{"formula": "Ca(111) on Sc₂O₃(110) (bixbyite structure)", "xc": "r²SCAN+rVV10", "interfacial distance [angstrom]": 1.83}
{"formula": "Pt(001) on CaO(001) (rock salt structure)", "xc": "r²SCAN+rVV10", "interfacial distance [angstrom]": 2.44}
{"formula": "Ir(111) on La₂SiO₅(−101) (X1 oxyorthosilicate structure)", "xc": "r²SCAN+rVV10", "interfacial distance [angstrom]": 2.08}
{"formula": "TiN(001) on Mo₂N(101) (anti-anatase structure)", "xc": "r²SCAN+rVV10", "interfacial distance [angstrom]": 1.94}
{"formula": "Rh(001) on CaWO4(001) (scheelite structure)", "xc": "r²SCAN+rVV10", "interfacial distance [angstrom]": 1.96}
{"formula": "Pb(111) on ZrSiO₄(101) (zircon structure)", "xc": "r²SCAN+rVV10", "interfacial distance [angstrom]": 2.69}
{"formula": "Os(0001) on LiTaO₃(11−20) (lithium niobate structure)", "xc": "r²SCAN+rVV10", "interfacial distance [angstrom]": 1.78}
{"formula": "Ni(001) on La₂SiO₅(100) (X1 oxyorthosilicate structure)", "xc": "r²SCAN+rVV10", "interfacial distance [angstrom]": 2.08}